First-principles data

According to ωB97X-D3(BJ), gaseous TeHPh⁻ (doublet, anion of: hydrido(phenyl)tellurium) (remark: the ion is at best metastable) has a Te Hirshfeld charge of -0.45 e, a partial charge (Hirshfeld) of the lone H on central Te of -0.05 e, a Hirshfeld charge on the phenyl ligand of -0.50 e, a Hirshfeld spin population on the Te atom of 0.58, a Hirshfeld spin population ρ_spin of the single-atom H substituent on the central Te of 0.04 and a Hirshfeld spin population on the phenyl ligand of 0.38.
At the ωB97X-D3(BJ) level, gaseous Te(SiH3)⁻ (singlet, anion of: (silyl)tellurium) shows a Te Hirshfeld charge of -0.69 e and a net charge on the silyl ligand from Hirshfeld analysis of -0.31 e.
According to ωB97X-D3(BJ), gaseous TeF2⁺ (doublet, cation of: tellurium difluoride) has a Te Hirshfeld charge of 1.16 e, a q_Hirshfeld per F atom of -0.08 e, a Hirshfeld spin population on the Te atom of 0.84 and a Hirshfeld spin density on each fluorine atom of 0.08.
At the ωB97X-D3(BJ) level, gaseous TeH⁺ (triplet, cation of: tellurium monohydride) shows a Te Hirshfeld charge of 0.90 e, a H Hirshfeld charge of 0.10 e, a Hirshfeld spin population on the Te atom of 1.98 and a Hirshfeld spin population on the H atom of 0.03.